According to DFT-r2SCAN, Ba2CuScO4 (space group #123) has a bandgap pressure coefficient α_P of 12.1 meV/GPa, a computed band gap volume deformation potential of -1.17 eV, a computed direct-gap volume deformation potential a_V of -1.46 eV and a bulk modulus of elasticity of 97.1 GPa.
According to DFT-r2SCAN, Ba6ZrO8 (space group Fm-3m) has a bandgap pressure coefficient α_P of 21.6 meV/GPa, a computed band gap volume deformation potential of -1.73 eV, a computed direct-gap volume deformation potential a_V of -1.73 eV and a bulk modulus of elasticity of 79.9 GPa.
According to r2SCAN+rVV10, CsTb2Ag3Se5 (space group #63) (remark: 4f levels left out) has a bandgap pressure coefficient α_P of 14.3 meV/GPa, a computed band gap volume deformation potential of -0.70 eV, a computed direct-gap volume deformation potential a_V of -0.70 eV and a bulk modulus of elasticity of 48.9 GPa.
At the r2SCAN+rVV10 level, Ba5Cd2Sb4O2 (space group C2/m) shows a bandgap pressure coefficient α_P of -24.6 meV/GPa, a computed band gap volume deformation potential of 1.05 eV, a computed direct-gap volume deformation potential a_V of 0.02 eV and a bulk modulus of elasticity of 42.9 GPa.
According to DFT-r2SCAN, BaAs2O6 (space group #162) has a bandgap pressure coefficient α_P of 64.2 meV/GPa, a computed band gap volume deformation potential of -7.36 eV, a computed direct-gap volume deformation potential a_V of -8.31 eV and a bulk modulus of elasticity of 115 GPa.
According to r2SCAN+U, ScCrNbO6 (space group #163) has a bandgap pressure coefficient α_P of 2.1 meV/GPa, a computed band gap volume deformation potential of -0.38 eV, a computed direct-gap volume deformation potential a_V of -0.27 eV, a d(log moment)/d(log volume) of 0.42 and a bulk modulus of elasticity of 182 GPa.
At the r2SCAN+rVV10 level, Sb3AsS6 (space group #26) shows a bandgap pressure coefficient α_P of -27.6 meV/GPa, a computed band gap volume deformation potential of 0.66 eV, a computed direct-gap volume deformation potential a_V of 0.31 eV and a bulk modulus of elasticity of 24.0 GPa.
According to r2SCAN+U, AgCoRuF6 (space group #163) has a bandgap pressure coefficient α_P of -20.4 meV/GPa, a computed band gap volume deformation potential of 1.02 eV, a computed direct-gap volume deformation potential a_V of 1.02 eV, a d(log moment)/d(log volume) of 0.03 and a bulk modulus of elasticity of 50.0 GPa.